Simulation summary

Nd-doped tetragonal (P42/nmc) ZrO2 with Nd on 6.25% of cation sites and compensating vacancies on 1.56% of O sites, εxx = εyy = +2% referred to the polar phase's (111) plane, this phase's own lowest-energy orientation, one SQS realization, Zr30Nd2O63 by HSE06 on r²SCAN+rVV10 geometries (remark: the same calculation in r2SCAN+rVV10 missed its lab check; the tetragonal cell is distorted, and is tetragonal only on average) => energy relative to the polar Pca21 film -14.0 meV per formula unit